Within r²SCAN, an B atom in an interstitial site at the Σ5 (310) symmetric tilt grain boundary with tilt axis [001] in fluorite CoSi2 (most stable interstitial site, one solute atom per 0.89 nm²) (remark: not checked against measurements; it's nearly two separate defects in one place) is found to have a segregation energy from its most stable form, which pushes one Co off its site into an interstice, in bulk CoSi2 (negative if bound) of -1.08 eV.
Within GGA-PBEsol, F (interstitial) at the CoSi2(111)∥Ru(0001) coincidence interface (CoSi2 termination: Si) (one solute atom per 0.86 nm², matched at 7:13 surface cells, rotated by 5.2°, Ru strained by 2% and 2%) (remark: not checked against measurements; an idealized interface, with no sites tried inside the Ru) is found to have a segregation energy from its most stable form, which pushes one Co off its site into an interstice, in bulk CoSi2 (negative if bound) (most stable site) of -0.34 eV.
Within GGA-PBEsol, F_i at the CoSi2(111)/3C-SiC(111) CSL interface (both surfaces Si-terminated) (one solute atom per 1.10 nm², matched at 9:13 surface cells, rotated by 13.9°, SiC strained by 1.5% and 1.5%) (remark: not checked against measurements; an idealized interface, with no sites tried inside the SiC) is found to have a segregation energy from its most stable form, which pushes one Co off its site into an interstice, in bulk CoSi2 (negative if bound) (most stable site) of -1.51 eV.
Within RPBE, interstitial B at the coincidence interface of Si-terminated CoSi2(111) with Ti(0001) (one solute atom per 0.86 nm², matched at 7:12 surface cells, rotated by 10.9°, Ti strained by -2.2% and -2.2%) (remark: not checked against measurements; an idealized interface, with no sites tried inside the Ti; the partner has distorted; it's nearly two separate defects in one place; the interface was relaxed in a higher electronic state) is found to have a segregation energy from its most stable form, which pushes one Co off its site into an interstice, in bulk CoSi2 (negative if bound) (most stable site) of -1.75 eV.
interstitial carbon at the coincidence interface joining Si-terminated CoSi2(111) and Ta-terminated WC-type TaN(0001) (one solute atom per 0.86 nm², matched at 7:12 surface cells, rotated by 10.9°, TaN strained by -2.2% and -2.2%) was studied in RPBE (remark: not checked against measurements; an idealized interface, with no sites tried inside the TaN; it's nearly two separate defects in one place), where its segregation energy from its most stable form, which pushes one Co off its site into an interstice, in bulk CoSi2 (negative if bound) (most stable site) equals -1.81 eV.